Computed values

According to rev-vdW-DF2, the step in which adsorbed CH2C(O)CC(C)O and adsorbed O react to give adsorbed CHC(O)CC(C)O and adsorbed OH on Mo(321) has a C-H distance in the transition state (breaking bond) of 1.54 Å, a H-O distance in the transition state (forming bond) of 1.26 Å, a magnitude of the transition state's imaginary frequency (rigid slab) of 1530 cm-1, a net Bader charge on the adsorbate in the transition state of -3.85 e and a zero-point correction to the forward barrier of -0.11 eV.
At the rev-vdW-DF2 level, the loss of one H atom from adsorbed CH3CH(CH3)OH to the Ir(111) surface, leaving CH3CH(CH2)OH* and H* shows a C-H distance in the transition state (breaking bond) of 1.45 Å, a magnitude of the transition state's imaginary frequency (rigid slab) of 801 cm-1, a net Bader charge on the adsorbate in the transition state of 0.12 e and a zero-point correction to the forward barrier of -0.13 eV.
At the rev-vdW-DF2 level, the Langmuir–Hinshelwood step cyclo[C(C(CH2)(CH3))CHCHC(CH2)CHCH](a) + O(a) → cyclo[C(C(CH)(CH3))CHCHC(CH2)CHCH](a) + OH(a) over Ru(0001) shows a C-H distance in the transition state (breaking bond) of 1.45 Å, a H-O distance in the transition state (forming bond) of 1.28 Å, a magnitude of the transition state's imaginary frequency (rigid slab) of 1615 cm-1, a net Bader charge on the adsorbate in the transition state of -1.47 e and a zero-point correction to the forward barrier of -0.13 eV.
According to rev-vdW-DF2, the reaction Ti(CH3CH(CH3)O)2* → Ti(CH3CH(CH3)O)(CH3C(CH3)O)* + H* on Si-terminated C54-TiSi2(111) (remark: the barrier may be too low, as DFT didn't follow the whole path) has a C-H distance in the transition state (breaking bond) of 1.92 Å, a magnitude of the transition state's imaginary frequency (rigid slab) of 343 cm-1, a net Bader charge on the adsorbate in the transition state of 0.43 e and a zero-point correction to the forward barrier of -0.22 eV.
According to rev-vdW-DF2, the reaction Rh(cod)(Cp)* → Rh(cyclo[CH2CH2CHCHCH2CHCHCH])(Cp)* + H* on Rh(111) precovered with 10.2 H per nm² (1.57 nm² cell, cod: 1,5-cyclooctadiene) has a C-H distance in the transition state (breaking bond) of 1.57 Å, a magnitude of the transition state's imaginary frequency (rigid slab) of 856 cm-1, a net Bader charge on the adsorbate in the transition state of 0.18 e and a zero-point correction to the forward barrier of -0.13 eV.
According to rev-vdW-DF2, CH3N(CH3)CH2C(CH3)O(ads) → CH3N(CH3)CH2C(CH2)O(ads) + H(ads) on Ni-terminated δ-Ni2Si(100) (axes b < a < c) has a C-H distance in the transition state (breaking bond) of 1.55 Å, a magnitude of the transition state's imaginary frequency (rigid slab) of 923 cm-1, a net Bader charge on the adsorbate in the transition state of -0.83 e and a zero-point correction to the forward barrier of -0.12 eV.
At the rev-vdW-DF2 level, the reaction cyclo[CH2CH2CH2CH2CH2CH]* → cyclo[CH2CH2CH2CH2CHCH]* + H* on Co(0001) shows a C-H distance in the transition state (breaking bond) of 1.44 Å, a magnitude of the transition state's imaginary frequency (rigid slab) of 720 cm-1, a net Bader charge on the adsorbate in the transition state of -0.31 e and a zero-point correction to the forward barrier of -0.13 eV.
According to rev-vdW-DF2, the reaction CH3C(CH)OH* → CH3C(C)OH* + H* on Ru/Si-terminated CsCl-type RuSi(110) has a C-H distance in the transition state (breaking bond) of 1.55 Å, a magnitude of the transition state's imaginary frequency (rigid slab) of 739 cm-1, a net Bader charge on the adsorbate in the transition state of -0.87 e and a zero-point correction to the forward barrier of -0.09 eV.
At the rev-vdW-DF2 level, the reaction cyclo[CH2CH2CH2CHCH]* → cyclo[CH2CH2CHCHCH]* + H* on Al-terminated γ-TiAl(110) shows a C-H distance in the transition state (breaking bond) of 1.61 Å, a magnitude of the transition state's imaginary frequency (rigid slab) of 1106 cm-1, a net Bader charge on the adsorbate in the transition state of -0.86 e and a zero-point correction to the forward barrier of -0.20 eV.
At the rev-vdW-DF2 level, the loss of one H atom from adsorbed CH3NH to the W(110) surface, leaving CH2NH* and H* shows a C-H distance in the transition state (breaking bond) of 1.50 Å, a magnitude of the transition state's imaginary frequency (rigid slab) of 1091 cm-1, a net Bader charge on the adsorbate in the transition state of -0.79 e and a zero-point correction to the forward barrier of -0.16 eV.
According to rev-vdW-DF2, the reaction CH3CHCH* → CH3CCH* + H* on Sc/Si-terminated ScSi(010) (axes c < a < b) (remark: the program warned about an electronic state) has a C-H distance in the transition state (breaking bond) of 1.80 Å, a magnitude of the transition state's imaginary frequency (rigid slab) of 797 cm-1, a net Bader charge on the adsorbate in the transition state of -1.25 e and a zero-point correction to the forward barrier of -0.22 eV.
At the rev-vdW-DF2 level, the reaction cyclo[CH2CHCHCHCHCH]* → C6H6* + H* on Si-terminated tetragonal MoSi2(112) shows a C-H distance in the transition state (breaking bond) of 1.55 Å, a magnitude of the transition state's imaginary frequency (rigid slab) of 722 cm-1, a net Bader charge on the adsorbate in the transition state of -0.53 e and a zero-point correction to the forward barrier of -0.16 eV.
According to rev-vdW-DF2, the formation of CH3C(O)CHC(CH2)O* and H* from acac* on the Ni(111) slab (acac: acetylacetonate) has a C-H distance in the transition state (breaking bond) of 1.47 Å, a magnitude of the transition state's imaginary frequency (rigid slab) of 788 cm-1, a net Bader charge on the adsorbate in the transition state of -0.83 e and a zero-point correction to the forward barrier of -0.15 eV.
At the rev-vdW-DF2 level, the reaction Ir(EtCp)(cod)* → Ir(cyclo[CH2CH2CHCHCH2CHCHCH])(EtCp)* + H* on Al/Ir-terminated IrAl(110) (cod: 1,5-cyclooctadiene) shows a C-H distance in the transition state (breaking bond) of 1.64 Å, a magnitude of the transition state's imaginary frequency (rigid slab) of 645 cm-1, a net Bader charge on the adsorbate in the transition state of 0.03 e and a zero-point correction to the forward barrier of -0.10 eV.
At the rev-vdW-DF2 level, CH3CHCH* → CH3CHC* + H* on the Al-terminated Al3Ti(110) surface shows a C-H distance in the transition state (breaking bond) of 1.67 Å, a magnitude of the transition state's imaginary frequency (rigid slab) of 607 cm-1, a net Bader charge on the adsorbate in the transition state of -2.10 e and a zero-point correction to the forward barrier of -0.16 eV.
At the rev-vdW-DF2 level, the reaction cyclo[C(CH2CH3)CH2CH2CHCH]* → EtCpH* + H* on Al/Co-terminated CoAl(110) (EtCpH: 1-ethylcyclopentadiene) shows a C-H distance in the transition state (breaking bond) of 1.47 Å, a magnitude of the transition state's imaginary frequency (rigid slab) of 730 cm-1, a net Bader charge on the adsorbate in the transition state of -0.88 e and a zero-point correction to the forward barrier of -0.13 eV.
According to rev-vdW-DF2, the reaction cyclo[CH2CH2CH2CHCH]* → cyclo[CH2CH2CHCHCH]* + H* on Si-terminated TaSi2(10-12) has a C-H distance in the transition state (breaking bond) of 1.56 Å, a magnitude of the transition state's imaginary frequency (rigid slab) of 759 cm-1, a net Bader charge on the adsorbate in the transition state of -0.99 e and a zero-point correction to the forward barrier of -0.15 eV.
At the rev-vdW-DF2 level, the reaction CH3CH2CH2CH* → CH3CH2CH2C* + H* on Si-terminated ZrSi2(021) (axes c < a < b) shows a C-H distance in the transition state (breaking bond) of 1.60 Å, a magnitude of the transition state's imaginary frequency (rigid slab) of 1083 cm-1, a net Bader charge on the adsorbate in the transition state of -1.45 e and a zero-point correction to the forward barrier of -0.14 eV.
According to rev-vdW-DF2, C2H5* → C2H4* + H* on the Al-terminated Al3Ta(110) surface has a C-H distance in the transition state (breaking bond) of 1.97 Å, a magnitude of the transition state's imaginary frequency (rigid slab) of 278 cm-1, a net Bader charge on the adsorbate in the transition state of -0.80 e and a zero-point correction to the forward barrier of -0.15 eV.
According to rev-vdW-DF2, the elementary step cyclo[CH2CH2CH2CH2CH]* → cyclo[CH2CH2CH2CHCH]* + H* on the Al/Ni-terminated NiAl(110) surface has a C-H distance in the transition state (breaking bond) of 1.57 Å, a magnitude of the transition state's imaginary frequency (rigid slab) of 670 cm-1, a net Bader charge on the adsorbate in the transition state of -0.49 e and a zero-point correction to the forward barrier of -0.12 eV.
At the rev-vdW-DF2 level, the loss of one H atom from adsorbed CHCHCCH to the Cu(111) surface, leaving CHCHCC* and H* shows a C-H distance in the transition state (breaking bond) of 1.57 Å, a magnitude of the transition state's imaginary frequency (rigid slab) of 1105 cm-1, a net Bader charge on the adsorbate in the transition state of -0.93 e and a zero-point correction to the forward barrier of -0.17 eV.
According to rev-vdW-DF2, the dissociation of adsorbed CH2CCH into adsorbed CHCCH and H on the Co/Si-terminated CoSi2(110) surface has a C-H distance in the transition state (breaking bond) of 1.76 Å, a magnitude of the transition state's imaginary frequency (rigid slab) of 708 cm-1, a net Bader charge on the adsorbate in the transition state of -2.05 e and a zero-point correction to the forward barrier of -0.20 eV.
At the rev-vdW-DF2 level, the reaction Ni(iPr-amd)2* → Ni(CH3CH(CH3)NC(CH2)NCH(CH3)CH3)(iPr-amd)* + H* on Ni/Si-terminated NiSi(111) (iPr-amd: N,N'-diisopropylacetamidinate) shows a C-H distance in the transition state (breaking bond) of 1.77 Å, a magnitude of the transition state's imaginary frequency (rigid slab) of 784 cm-1, a net Bader charge on the adsorbate in the transition state of -2.09 e and a zero-point correction to the forward barrier of -0.14 eV.